DFT results

When CoCrS₂Br₂ (space group P2₁/m, no. 11) is calculated with vdW-DF (remark: doubtful: it includes the strain energy of another functional's geometry), the E_f is -0.78 eV atom⁻¹.
We ran HSE on a neutral Vac_P center in La₆SiP₂Se₃ (space group C2/m, no. 12) (36-atom host supercell, chemical potentials taken from the elemental phases) (remark: doubtful: it includes the strain energy of another functional's geometry) and found that its defect formation enthalpy ΔH_f is 4.24 eV.
We ran r²SCAN on the (110) surface of NbV4Fe5 (space group P4/mmm) (5.9 Å film) (remark: doubtful) and found that its E_surf is 2.39 J m-2.
We ran r²SCAN+SOC on the (101̄1) surface of Mo₂Al (space group P3̄m1, no. 164) (film 6.6 angstroms in thickness) and found that its electron work function is 3.89 eV.
We ran r²SCAN+rVV10 on Pt substituting for Ni in ZrNiCuZn (space group F-43m) (1 in 8) and found that its D(E) averaged from about 0.4 eV below to about 0.4 eV above E_F is 0.634 states/eV per atom.
We ran r²SCAN+SOC on the (100) surface of LuCu₂Si₂ (space group I4/mmm, no. 139) (film 3.9 angstroms in thickness) and found that its E_surf is 1.71 J m-2.
We ran HSE on an Y_Sr center (12-fold site) in Sr₆ZnIn (space group C2/m, no. 12) (sublattice concentration 1/24) and found that its D(E) averaged from about 0.4 eV below to about 0.4 eV above E_F is 0.770 states/eV per atom.
We ran r²SCAN on SiGe (space group P1) and found that its unit cell dimension a is 3.924 Å, its b is 6.791 Å and its lattice constant c is 11.76 Å.